Calculated properties

Pd7AlGe2 [I4/mmm], (100) surface, 6.0 Å film by DFT-HSE06 (remark: doubtful: it includes the strain energy of another functional's geometry) → surface energy 1.3 J/m^2
AcOH (10-10) [R-3m, no. 166], film 6.0 angstroms in thickness by DFT-PBEsol → surface energy 1.1 J/m^2
EuTiO3Cl (1 0 0) [C2/m, no. 12], film 9.3 angstroms in thickness by PBEsol+SOC → surface energy 1.0 J/m^2
Sc3Zr (0001) [P63/mmc, no. 194], film 5.1 angstroms in thickness by r2SCAN+D3(BJ)-ATM → surface energy 1.5 J/m^2
tetratantalum hafnium pentacarbide (0 0 1) [I4/mmm, no. 139], film 11.2 angstroms in thickness by DFT-PBEsol → surface energy 1.9 J/m^2
Rb2MgZn2Se4 (0 1 0) [C2/m, no. 12], film 8.0 angstroms in thickness by r2SCAN+rVV10 → surface energy 0.6 J/m^2
ZnV2O6 [Amm2], (110) surface, 5.6 Å film by PBEsol+U → surface energy 0.6 J/m^2
InGa3PAs3 [R3m], (11-20) surface, 6.1 Å film by DFT-r2SCAN → surface energy 0.7 J/m^2
TiTaSb (0 0 1) [I4/mmm, no. 139], film 7.1 angstroms in thickness by PET-OMat-S (machine-learned potential) → surface energy 0.6 J/m^2
RuNi2Ga3 (1 0 1) [P4/mmm, no. 123], film 8.4 angstroms in thickness by DFT-HSE06 (remark: doubtful: it includes the strain energy of another functional's geometry) → surface energy 2.0 J/m^2
magnesium hafnate (10-11) [R-3, no. 148], film 4.4 angstroms in thickness by r2SCAN+D3(BJ) → surface energy 1.2 J/m^2
MgNiO3 (1 0 0) [Pnma, no. 62], film 5.1 angstroms in thickness by AM05 (remark: doubtful: it includes the strain energy of another functional's geometry) → surface energy 1.3 J/m^2